DFT results

compound, space group, system, functional, calculated largest spacing between adjacent energy levels near the Fermi level [eV], calculated occupied-unoccupied gap [eV]
ordered Sn0.125Si0.875, Cm, "point defect Ga_Si (site 1 of 7), 7.14% Ga", LAK, 0.664, 0.000